First-principles data

* LaTaO2F4 (P63/m): r2SCAN+rVV10 volume per atom 14 Å^3/atom
* Cd knock-out event in GaSb at −2.2% lattice strain: PBEsol Born-Oppenheimer dynamics with relativistic knock-on kinematics critical electron energy for knock-on displacement 240 keV
* LiSr3SbO6 (R-3c, no. 167): r2SCAN+U, scaled to measurement Mn⁴⁺ ²E emission energy (r2SCAN+U) 1.83 eV
* NaSi3BO8 (P-1, no. 2): r2SCAN ε_elec from r2SCAN 2.46